optB88-vdW on rev-vdW-DF2 geometries predicts that an ordered monolayer of the carboxylic acid C11H5F17O2 (R-COOH → RCOO* + ½ H2, R = 1H,1H,2H,2H-perfluorodecyl) on clean Mo(110) (coverage 2.86 molecules nm⁻², 1 per surface cell) (remark: this kind of calculation missed its lab check; such changes were mostly too negative; noisy by about 0.05 eV; a carboxylate has bent over, and binds through its carbon too) has a work-function modification Δϕ due to the coating of 0.75 eV.
BEEF-vdW on rev-vdW-DF2 geometries predicts that an ordered monolayer of the phosphonic acid C12H27O3P (R-PO(OH)2 → RPO3H* + H*, R = dodecyl, H* on a surface anion) on bare wurtzite ZnO(10-10) (coverage 2.98 molecules nm⁻², 1 per surface cell) (remark: this kind of calculation missed its lab check; such changes were mostly too negative; protons moved, so the layer isn't quite the equation's product) has a ΔΦ (vacuum level shift, no band bending) of 0.36 eV.